Simulation summary

Q: What does LDA give for Mg2AuIn in Fm-3m?
A: The electronic DOS in a window of about ±0.2 eV centered on the Fermi energy is 0.313 states/eV per atom, the elastic stiffness constant C11 is 73.03 GPa, the elastic stiffness constant C12 is 73.67 GPa and the elastic stiffness constant C44 is 36.80 GPa.

Task: estimate the GGA-PBEsol result for Ca2HfVSb4 in P2/m (with the lattice vectors of Ca2HfZrSb4).
Answer: electronic DOS in a window of about ±0.2 eV centered on the Fermi energy 0.590 states/eV per atom, spin polarisation in the vicinity of the Fermi level 60.57 % and maximum local spin moment 1.805 μB

Task: estimate the GGA-PBEsol result for V2MoRu in P4/mmm (with the lattice vectors of Nb2MoRu).
Answer: electronic DOS in a window of about ±0.2 eV centered on the Fermi energy 0.609 states/eV per atom and average band velocity magnitude at EF 3.649 10⁵ m/s

Task: estimate the r²SCAN result for Cd2WMoN4 in P-6m2.
Answer: electronic DOS in a window of about ±0.2 eV centered on the Fermi energy 0.104 states/eV per atom

Task: estimate the HISS result for Ge3C in R3m.
Answer: electronic DOS in a window of about ±0.2 eV centered on the Fermi energy 0.050 states/eV per atom

Q: What does GGA-PBEsol give for YAl2 in P6/mmm (-1% biaxial strain in the (0001) plane)?
A: The electronic DOS in a window of about ±0.2 eV centered on the Fermi energy is 0.408 states/eV per atom, the average band velocity magnitude at EF is 5.847 10⁵ m/s and the mean in-plane stress σ∥ (positive = tensile) is -1.677 GPa.

Task: estimate the HSE06+D3(BJ) result for AuGaSSe in R3m (with the lattice vectors of InGaSSe).
Answer: electronic DOS in a window of about ±0.2 eV centered on the Fermi energy 0.468 states/eV per atom

Task: estimate the LDA result for MgScAuCu in F-43m.
Answer: electronic DOS in a window of about ±0.2 eV centered on the Fermi energy 0.553 states/eV per atom and average band velocity magnitude at EF 5.946 10⁵ m/s

Task: estimate the LDA result for TiSe2 in P6_3mc (-0.8% isotropic strain within the (0001) plane).
Answer: electronic DOS in a window of about ±0.2 eV centered on the Fermi energy 0.364 states/eV per atom, strain energy 1.274 meV atom⁻¹ and mean in-plane stress σ∥ (positive = tensile) -1.047 GPa

Q: What does LAK give for WAl2Cu in P4/mmm?
A: The electronic DOS in a window of about ±0.2 eV centered on the Fermi energy is 0.477 states/eV per atom.

Task: estimate the LDA result for Zr2Co in I4/mcm.
Answer: electronic DOS in a window of about ±0.2 eV centered on the Fermi energy 1.217 states/eV per atom

Q: What does GGA-PBEsol give for PdIn in Pm-3m (+0.75% uniaxial strain along [111])?
A: The electronic DOS in a window of about ±0.2 eV centered on the Fermi energy is 0.349 states/eV per atom, the average band velocity magnitude at EF is 9.965 10⁵ m/s, the strain energy is 0.340 meV atom⁻¹ and the σ_uniaxial (tensile > 0) is 1.010 GPa.